Calculated properties

With HSE, we obtain for a substitutional Mg impurity at the Bi site (Mg_{Bi}) in Bi₂SrO₆ (space group P-31m) (1 in 6) a lattice constant a of 5.494 Å, a lattice constant c of 5.362 Å, a mean distance from the doped site to its 6 nearest neighbours of 2.016 Å and a change in volume per atom of -2.241 %.
With MACE-MPA-0 (machine-learned potential), we obtain for GaIn₆Mg₅ (space group Immm) a volume of 23.4 Å³ per atom.
Calculations on a substitutional Ti impurity at the Y site (Ti_{Y}) (site 3 of 3) in ordered Mg₀.₅Zn₁.₅Y (space group P-3m1) (1 in 12) with SOGGA (remark: doubtful: it includes the strain energy of another functional's geometry) yield a substitution energy of 0.77 eV.
With r²SCAN, we obtain for a neutral Nb-site vacancy (V_{Nb}) in Mo₂Nb₂TaSi₁₀ (space group Fmmm) (45-atom cell) a density of states within about 0.4 eV of the Fermi level of 0.325 states/eV per atom.
Calculations on a neutral Na-on-Ag antisite (Na_{Ag}) in ordered Na₂AgP₀.₅Sb₀.₅ (space group Amm2) (32-atom cell, from the pure elements) with PBEsol+D3(BJ) (remark: doubtful: it includes the strain energy of another functional's geometry) yield a formation energy of 0.05 eV.
With HISS+SOC, we obtain for a (11-20)-oriented slab of ordered Ga₀.₂₅Al₀.₇₅P₀.₇₅As₀.₂₅ (about 10 Å thick (on the ordered crystal's own axes), with N for the outermost As) a calculated band gap of 2.82 eV.
With GGA-PBEsol, we obtain for a neutral Tc-on-Li antisite (Tc_{Li}) in TcLiF₆ (space group Fm-3m) (32-atom cell) (remark: doubtful: the average over energy may be far from the value at the Fermi level itself, and can even change the other way) a density of states within about 0.4 eV of the Fermi level of 0.921 states/eV per atom.
Calculations on a neutral Al-site vacancy (V_{Al}) (site 1 of 2) in AlGa₂P₃ (space group Pm) (24-atom cell, from the pure elements) with HSE (remark: doubtful: it includes the strain energy of another functional's geometry) yield a formation energy of 5.61 eV.
With r²SCAN, we obtain for Se substituting for Te in BaAg3Te3 (space group R-3) (1 in 12) a substitution energy of -0.20 eV.
Calculations on ordered Zr₀.₅Ti₀.₅Si₀.₅Ge₀.₅ (space group Pm) with vdW-DF3-opt2 (remark: doubtful: it includes the strain energy of another functional's geometry) yield a formation energy of -0.76 eV per atom.
Calculations on a (101)-oriented surface of Ra₂TeH₂ (space group I4/mmm) (8.5 Å film) with HSE yield an ionization energy of 3.13 eV.
Calculations on a substitutional La impurity at the Sr site (La_{Sr}) in RhScSr₃O₆ (space group R-3c) (1 in 12) with HSE (remark: doubtful: it includes the strain energy of another functional's geometry) yield a substitution energy of 0.24 eV.
With DD-r2SCANH, we obtain for a neutral Pd-site vacancy (V_{Pd}) in PdRb₂F₃Br (space group Amm2) (28-atom cell) (remark: doubtful) a calculated widest gap near the Fermi level of 2.383 eV.
With SevenNet-l3i5 (machine-learned potential), we obtain for a substitutional B impurity at the N site (B_{N}) in ZnLa₃N (space group R-3c) (1 in 6) a substitution energy of 3.55 eV.
With LDA, we obtain for In4Al2N3P3 (space group Cm) a density of states within about 0.4 eV of the Fermi level of 0.108 states/eV per atom.
In the lab, undoped Ga2Se3 (β, Cc) shows a band gap of 2.04 eV (77 K, indirect, electroabsorption). Calculations on a substitutional Rh impurity at the Ga site (Rh_{Ga}) (site 1 of 2) in beta-digallium triselenide (25% Rh) with mBJ yield a calculated widest gap near the Fermi level of 0.887 eV and a calculated gap between filled and empty levels of 0.000 eV.